DFT results

formula; symmetry; system; theory; VBM depth below vacuum [eV]
NiY2As2(11-20) slab; P63/mmc; 8.1 Å film; HSE03; 3.89
InScS3; P21/m; 2D slab, 2 layers; DFT-LDA; 6.42
InBP2(11-20) slab; P3m1; 9.0 Å film; r2SCAN+SOC; 4.97
pucherite (bismuth vanadate); -; (010) face, 11.9 Å film; HSE06 hybrid DFT; 8.37